Formula, Symmetry, System, Method, Result, experiment
orthorhombic In3Au5Rb2, "Ibam, #72", -, r²SCAN, calculated electronic band gap 0.00 eV, -
triclinic VCuSb2S6, "P1, #1", -, r2SCAN+rVV10, mean atomic volume 23.0 Å³ per atom, -
ilmenite-type lithium niobate, -, -, HSE06, calculated electronic band gap 5.50 eV, "LiNbO3 (trigonal, R3c): band gap 4.0 eV"
monoclinic Al3Fe6Mn, "P21/m, #11", -, r²SCAN, bulk modulus B0 131 GPa, -
orthorhombic NiTaB2, "Pnma, #62", "(001) face, non-spin-polarized", r²SCAN, work function 4.86 eV, -
rhombohedral Hf3LaN4, "R-3m, #166", (01-18) face, r²SCAN, surface energy σ 1.41 J/m2, -
monoclinic BaNaBO3, "C2/m, #12", -, HSE06, calculated lowest direct bandgap 5.53 eV, -
monoclinic tetracyanoethylene, "P21/c, #14", (210) face, r2SCAN+D4, surface energy σ 0.16 J/m2, -
FeSO3·3H2O, P21/c, -, r2SCAN+U+rVV10, magnetic moment per atom 0.00 μB/atom, -
tetragonal ZnTi5Sb2, "I4/mcm, #140", -, r2SCAN+rVV10, bulk modulus B0 129 GPa, -
tetragonal ordered Mg0.5Cd0.5Te, "P-4m2, #115", -, AMSET (on r2SCAN's bands), electron drift mobility in the PV cell 250.2 cm²/Vs; hole mobility μp in the solar cell 25.2 cm²/Vs, -
hexagonal NbNaS2, "P63/mmc, #194", -, r²SCAN, magnetic moment per atom 0.00 μB/atom, -